DFT results

Ti2NbRu (space group P4/mmm) | r²SCAN | avg. Im ε_inter for λ from 800 to 2500 nm 42
La2PdAgSb4 (space group P-4m2) | r2SCAN+rVV10 | avg. Im ε_inter for λ from 800 to 2500 nm 25
Ba2Pd6InB (space group R-3m) | r²SCAN | avg. Im ε_inter for λ from 800 to 2500 nm 25
ordered TiPdCuIn0.5Al0.5 (space group P-4m2) | r²SCAN | avg. Im ε_inter for λ from 800 to 2500 nm 32
Y2InAl2 (space group Cmmm) | r²SCAN | avg. Im ε_inter for λ from 800 to 2500 nm 22
MoIr2 (space group Pnma) | r²SCAN | avg. Im ε_inter for λ from 800 to 2500 nm 57
Sc2TiIr5B2 (space group P4/mbm) | r²SCAN | avg. Im ε_inter for λ from 800 to 2500 nm 17
Hf2AlB6 (space group P6/mmm) | r²SCAN | avg. Im ε_inter for λ from 800 to 2500 nm 14
Zr2TeSe (space group P4mm) | r²SCAN | avg. Im ε_inter for λ from 800 to 2500 nm 22
TiNb2P (space group Cmcm) | r²SCAN | avg. Im ε_inter for λ from 800 to 2500 nm 38
NbRh5Zn4 (space group P4/mmm) | r²SCAN | avg. Im ε_inter for λ from 800 to 2500 nm 35
CuAg2Zn (space group Imm2) | r²SCAN | avg. Im ε_inter for λ from 800 to 2500 nm 37
CeNiSnH (space group Pnma) | r²SCAN | avg. Im ε_inter for λ from 800 to 2500 nm 26
Zr4InC2P (space group P-6m2) | r²SCAN | avg. Im ε_inter for λ from 800 to 2500 nm 18
LaMgCd2 (space group Fm-3m) | r²SCAN | avg. Im ε_inter for λ from 800 to 2500 nm 22
Ru5Pt4 (space group I4/mmm) | r²SCAN | avg. Im ε_inter for λ from 800 to 2500 nm 122